Calculated properties

## Mn3P [I-4], (100) surface
r²SCAN results
E_surf: 1.47 J m⁻²